DFT results

According to optB86b-vdW, Ga$_{3}$STe$_{2}$ (Cmcm) has an atomic volume of 27.9 Å³/atom.
At the r2SCAN+rVV10 level, Al$_{4}$IrLa$_{4}$Ni$_{3}$ (Pm) shows a bulk modulus B$_{0}$ of 88 GPa.
At the r2SCAN level, C$_{2}$TaTi (R$\bar{3}$m) shows a formation energy of -0.89 eV/atom.
At the r2SCAN+rVV10 level, ordered Mg$_{0.5}$Hg$_{0.5}$Te (R3m) shows a D$_{calc}$ of 5.86 g/cm3, an energy relative to the most stable decomposition products of 11 meV/atom and a cohesive energy (E$_{coh}$) of 2.48 eV/atom.
According to r2SCAN+rVV10, the (110) surface of chalcopyrite CuInS2 (I-42d) has an E$_{surf}$ of 0.66 J/m².
At the HSE06 level, Ca$_{4}$O$_{5}$Pb (C2/m) shows an atomic volume of 14.6 Å³/atom.
At the r2SCAN+rVV10, harmonic level, CsGe$_{2}$Nb$_{8}$Te$_{8}$ (P422) (element: Cs) shows a frequency of the lowest-lying optic mode at the Brillouin-zone centre (r²SCAN, imaginary taken as negative) of -17 cm⁻¹, a frequency of the top phonon branch at Γ at the r2SCAN level, ignoring LO-TO splitting of 364 cm⁻¹, a minimum r2SCAN phonon frequency at cell-doubling zone-boundary points (negative if imaginary) of -7 cm⁻¹, a wavenumber of the largest imaginary mode at the r²SCAN level (written as negative, 0 if absent) of -17 cm⁻¹ and an ω$_{max}$ (r2SCAN) of 364 cm⁻¹.
According to HSE06, In$_{16}$PbS$_{16}$Se$_{7}$ (C2) has an atomic volume of 31.5 Å³/atom.